Computed values

wurtzite aluminum nitride (No. 186), vacancy on the N sublattice neighboring a vacancy on the Al sublattice, spin-polarized, total moment 0 μB at charge state 0 and 1 μB at charge state -1 / HISS + one-dimensional multiphonon theory with HSE06 coupling (remark: a lower electronic state was found; depends on where the coupling is taken; such values missed their lab check badly, and real capture can be far faster) / direct multiphonon capture cross-section at 300 K (electron capture at charge 0) 5.8e-23 cm²
hexagonal La2O3 (P-3m1), C on O's site, net spin 1 μB at charge -1 and 0 μB at charge -2 / r2SCAN + one-dimensional multiphonon theory with HSE06 coupling (remark: other routes probably dominate; depends on where the coupling is taken; such values missed their lab check badly, and real capture can be far faster) / direct multiphonon capture cross-section at 300 K (electron capture at charge -1) 2.9e-21 cm²
zinc-blende gallium arsenide, vacancy on the Ga sublattice neighboring S replacing As, spin-polarized, total moment 1 μB at charge state -1 and 0 μB at charge state -2 / r2SCAN + one-dimensional multiphonon theory with HSE06 coupling (remark: from an extrapolated curve; other routes probably dominate; such values missed their lab check badly, and real capture can be far faster) / direct multiphonon capture cross-section at 300 K (hole capture at charge -2) 5e-16 cm²
alpha-quartz SiO2 (P3221), As on Si's site next to Zr on Si's site, net spin 1 μB at charge 0 and 0 μB at charge -1 / HSE06 + one-dimensional multiphonon theory (remark: one charge is never the lowest (negative U); such values missed their lab check badly, and real capture can be far faster) / direct multiphonon capture cross-section at 300 K (electron capture at charge 0) 8e-20 cm² / direct multiphonon capture cross-section at 150 K (electron capture at charge 0) 7.1e-21 cm² / direct multiphonon capture cross-section at 450 K (electron capture at charge 0) 5.8e-19 cm² / direct multiphonon capture coefficient at 300 K (electron capture at charge 0) 1.3e-12 cm³/s / activation energy of the capture cross-section near 300 K (electron capture at charge 0) 0.12 eV
beta-gallium oxide (No. 12), vacancy on the Ga sublattice neighboring Ca replacing Ga, on the 4-fold O-coordinated Ga site (mean Ga–O 1.84 Å) and the 6-fold O-coordinated Ga site (mean Ga–O 2.00 Å), magnetic moment 2 μB in the +2 charge state and 1 μB in the +1 state, metastable configuration for charges +2 and +1 / HISS + one-dimensional multiphonon theory with HSE06 coupling (remark: one charge is never the lowest (negative U); the same atoms are lower as another defect; may be a broken-symmetry spin state; the carrier changes its orbital on the way; the host also self-traps holes; the repulsion is overstated; such values missed their lab check badly, and real capture can be far faster) / direct multiphonon capture cross-section at 300 K (hole capture at charge +1) 4.6e-21 cm²
4H-SiC (P63mc), As on Si's site next to vanadium (V, which isn't a vacancy) on Si's site, on the hexagonal site of Si and the quasi-cubic site of Si, net spin 1 μB at charge +1 and 2 μB at charge 0 / HSE06 + one-dimensional multiphonon theory (remark: other routes probably dominate; such values missed their lab check badly, and real capture can be far faster) / direct multiphonon capture cross-section at 300 K (electron capture at charge +1) 5.9e-20 cm² / direct multiphonon capture cross-section at 150 K (electron capture at charge +1) 8.3e-20 cm² / direct multiphonon capture cross-section at 450 K (electron capture at charge +1) 8.3e-20 cm² / direct multiphonon capture coefficient at 300 K (electron capture at charge +1) 1.2e-12 cm³/s / activation energy of the capture cross-section near 300 K (electron capture at charge +1) 0.01 eV
rutile titanium dioxide (No. 136), Ir replacing Ti, spin-polarized, total moment 0 μB at charge state -1 and 1 μB at charge state -2 / HISS + one-dimensional multiphonon theory with HSE06 coupling (remark: depends on the cell's size; from an extrapolated curve; such values missed their lab check badly, and real capture can be far faster) / direct multiphonon capture cross-section at 300 K (electron capture at charge -1) 6.3e-16 cm²
m-zirconia, Ni replacing Zr, spin-polarized, total moment 2 μB at charge state 0 and 1 μB at charge state -1 / DD-r2SCAN + one-dimensional multiphonon theory with HSE06 coupling (remark: the same atoms are lower as another defect; the host also self-traps holes; from an extrapolated curve; near or past the s-wave limit, so it only shows fast capture; such values missed their lab check badly, and real capture can be far faster) / direct multiphonon capture cross-section at 300 K (hole capture at charge -1) 3.4e-13 cm²
rutile tin dioxide (No. 136), Si replacing Sn, spin-polarized, total moment 1 μB at charge state +1 and 0 μB at charge state 0 / DD-r2SCAN + one-dimensional multiphonon theory with HSE06 coupling (remark: the carrier changes its orbital on the way; other routes probably dominate; such values missed their lab check badly, and real capture can be far faster) / direct multiphonon capture cross-section at 300 K (electron capture at charge +1) 1.6e-22 cm²
α-gallium nitride, S replacing N neighboring Li replacing Ga, spin-polarized, total moment 1 μB at charge state 0 and 0 μB at charge state -1 / HISS + one-dimensional multiphonon theory with HSE06 coupling (remark: from an extrapolated curve; near or past the s-wave limit, so it only shows fast capture; such values missed their lab check badly, and real capture can be far faster) / direct multiphonon capture cross-section at 300 K (hole capture at charge -1) 1.4e-13 cm²
tetragonal SrTiO3 (I4/mcm), Cu on Ti's site, net spin 0 μB at charge +1 and 1 μB at charge 0 / HSE06 + one-dimensional multiphonon theory (remark: a lower electronic state was found; depends on the cell's size; may include a distortion of the host itself; other routes probably dominate; such values missed their lab check badly, and real capture can be far faster) / direct multiphonon capture cross-section at 300 K (electron capture at charge +1) 5e-21 cm² / direct multiphonon capture cross-section at 150 K (electron capture at charge +1) 9.4e-22 cm² / direct multiphonon capture cross-section at 450 K (electron capture at charge +1) 2.2e-20 cm² / direct multiphonon capture coefficient at 300 K (electron capture at charge +1) 5.7e-14 cm³/s / activation energy of the capture cross-section near 300 K (electron capture at charge +1) 0.09 eV
InGaZnO4 (IGZO) (No. 10), F interstitial neighboring W replacing In, ordered cation arrangement, at the In site with 6 O nearest neighbours, mean distance 2.19 Å, net magnetization 0 μB in charge state +2 and 1 μB in charge state +1, metastable structure in charge state +1 / DD-r2SCAN + one-dimensional multiphonon theory with HSE06 coupling (remark: from an extrapolated curve; near or past the s-wave limit, so it only shows fast capture; such values missed their lab check badly, and real capture can be far faster) / direct multiphonon capture cross-section at 300 K (electron capture at charge +2) 2.2e-13 cm²
β-silicon nitride, C replacing Si neighboring B replacing Si, net magnetization 2 μB (q = +1), 1 μB (q = 0), metastable geometry for q = +1 / DD-r2SCAN + one-dimensional multiphonon theory with HSE06 coupling (remark: from an extrapolated curve; such values missed their lab check badly, and real capture can be far faster) / direct multiphonon capture cross-section at 300 K (hole capture at charge 0) 1.9e-14 cm²
sinoite (disilicon dinitride oxide), Cr replacing Si, spin-polarized, total moment 2 μB at charge state 0 and 3 μB at charge state -1 / DD-r2SCAN + one-dimensional multiphonon theory with HSE06 coupling (remark: from an extrapolated curve; other routes probably dominate; such values missed their lab check badly, and real capture can be far faster) / direct multiphonon capture cross-section at 300 K (hole capture at charge -1) 4.8e-24 cm²
alpha-alumina, Sc replacing Al, spin-polarized, total moment 0 μB at charge state 0 and 1 μB at charge state -1 / HSE06 + one-dimensional multiphonon theory (remark: such values missed their lab check badly, and real capture can be far faster) / direct multiphonon capture cross-section at 300 K (electron capture at charge 0) 1.4e-15 cm² / direct multiphonon capture cross-section at 150 K (electron capture at charge 0) 1.7e-15 cm² / direct multiphonon capture cross-section at 450 K (electron capture at charge 0) 1.5e-15 cm² / direct multiphonon capture coefficient at 300 K (electron capture at charge 0) 2.6e-08 cm³/s / activation energy of the capture cross-section near 300 K (electron capture at charge 0) 0.00 eV
monoclinic hafnium oxide (No. 14), H interstitial neighboring Ti replacing Hf, net magnetization 0 μB (q = +1), 1 μB (q = 0), metastable geometry for q = +1 / HSE06 + one-dimensional multiphonon theory (remark: other routes probably dominate; such values missed their lab check badly, and real capture can be far faster) / direct multiphonon capture cross-section at 300 K (electron capture at charge +1) 2.3e-17 cm² / direct multiphonon capture cross-section at 150 K (electron capture at charge +1) 1.3e-17 cm² / direct multiphonon capture cross-section at 450 K (electron capture at charge +1) 6.4e-17 cm² / direct multiphonon capture coefficient at 300 K (electron capture at charge +1) 2.1e-10 cm³/s / activation energy of the capture cross-section near 300 K (electron capture at charge +1) 0.05 eV
rhombohedral lanthanum aluminate, Ni replacing Al, spin-polarized, total moment 1 μB at charge state 0 and 2 μB at charge state -1 / r2SCAN + one-dimensional multiphonon theory with HSE06 coupling (remark: other routes probably dominate; such values missed their lab check badly, and real capture can be far faster) / direct multiphonon capture cross-section at 300 K (electron capture at charge 0) 1e-24 cm²
rutile germanium dioxide, vacancy on the Ge sublattice, spin-polarized, total moment 2 μB at charge state 0 and 1 μB at charge state -1 / DD-r2SCAN + one-dimensional multiphonon theory with HSE06 coupling (remark: the same atoms are lower as another defect; such values missed their lab check badly, and real capture can be far faster) / direct multiphonon capture cross-section at 300 K (electron capture at charge 0) 7.4e-21 cm²
C-type yttrium oxide, vanadium replacing Y, Y site with 6 O ligands, mean bond length 2.28 Å, net spin moment 1 μB when the charge is +3 and 0 μB when it is +2 / DD-r2SCAN + one-dimensional multiphonon theory with HSE06 coupling (remark: the host also self-traps holes; the repulsion is overstated; such values missed their lab check badly, and real capture can be far faster) / direct multiphonon capture cross-section at 300 K (hole capture at charge +2) 4.7e-22 cm²
diamond (carbon), N on a lattice site, spin-polarized, total moment 0 μB at charge state +1 and 1 μB at charge state 0 / r2SCAN + one-dimensional multiphonon theory with HSE06 coupling (remark: the carrier changes its orbital on the way; such values missed their lab check badly, and real capture can be far faster) / direct multiphonon capture cross-section at 300 K (hole capture at charge 0) 1.2e-24 cm²
zinc-blende SiGe (No. 216), vacancy on the Ge sublattice neighboring P replacing Ge, atomically ordered alloy, net magnetization 0 μB/cell (q = +1), 1 μB/cell (q = 0), metastable structure at q = 0 / r2SCAN + one-dimensional multiphonon theory with HSE06 coupling (remark: the same atoms are lower as another defect; such values missed their lab check badly, and real capture can be far faster) / direct multiphonon capture cross-section at 300 K (hole capture at charge 0) 1.1e-14 cm²
CuAu-type InGaAs2, Ag replacing Ga, spin-polarized, total moment 1 μB at charge state -1 and 0 μB at charge state -2 / r2SCAN + one-dimensional multiphonon theory with HSE06 coupling (remark: one charge would lose its carrier to a band; from an extrapolated curve; other routes probably dominate; depends on where the coupling is taken; such values missed their lab check badly, and real capture can be far faster) / direct multiphonon capture cross-section at 300 K (hole capture at charge -2) 1.1e-19 cm²
bixbyite indium oxide, N replacing O, spin-polarized, total moment 2 μB at charge state +3 and 1 μB at charge state +2 / HISS + one-dimensional multiphonon theory with HSE06 coupling (remark: from an extrapolated curve; such values missed their lab check badly, and real capture can be far faster) / direct multiphonon capture cross-section at 300 K (electron capture at charge +3) 1.3e-14 cm²
ZrSiO4 (zirconium silicate) (No. 141), vacancy on the Zr sublattice, spin-polarized, total moment 1 μB at charge state -1 and 0 μB at charge state -2 / r2SCAN + one-dimensional multiphonon theory with HSE06 coupling (remark: one charge is never the lowest (negative U); from an extrapolated curve; near or past the s-wave limit, so it only shows fast capture; such values missed their lab check badly, and real capture can be far faster) / direct multiphonon capture cross-section at 300 K (hole capture at charge -2) 2e-12 cm²